Formula & Case & Theory & Remark & Result \\
\hline
β-Ga₂O₃ & nearest-neighbor Li_Ga–Si_Ga pair, most stable geometry for each charge state & HSE06 & not checked against measurements & V_rel (q = 0) -2.7 Å^3 \\
reaction RuCl₄* + Al* → RuCl₃* + AlCl* on Al-terminated RuAl(100) precovered with 14.9 Al per nm² & simulation cell of 1.07 nm² in the surface plane & rev-vdW-DF2 & this method missed its lab check on clean surfaces' barriers; the layer is metastable; the clean surface's value is doubtful; the barrier may be too low, as DFT didn't follow the whole path; only an estimate, as no saddle converged; further bonds break past the saddle & coverage-induced shift of the transition-state energy from its clean-surface value, both relative to the gas phase 0.50 eV \\
Ru(0001) with one hcp-bound O atom per four top-layer Ru atoms (2×2 periodicity) & I atom (bonded to Si, and to Ru of the surface; one of 3 alike) of intact adsorbed SiI4, coverage = 0.99/nm2 & PBEsol ΔSCF on r2SCAN+rVV10 geometries & its lab check passed, but had no case like this; at best metastable, as a reacted form is lower & binding energy of the I 3d5/2 photoemission line (zero at the Fermi level, calibrated using one measured line) 619.73 eV \\
amorphous oxide of Ga and Zn in the atomic ratio 1:5 & O atom (bonded to 1 Ga and 3 Zn; 3.54 Å from the defect) at interstitial H (charge +1; as a hydroxyl; nearest metals Zn at 2.4 Å, Zn at 2.6 Å, Zn at 3.1 Å, Ga at 3.1 Å and Zn at 3.1 Å) & r2SCAN & not checked against measurements; a learned potential made the glass; without the cell's charged background, about 0.2 eV higher per unit of positive charge; with the core hole its sign may differ & ΔEB(O 1s, initial state) with respect to the pristine-film O average 0.38 eV; initial-state O 1s core-level binding energy shift relative to the same atom in the defect-free structure 0.05 eV \\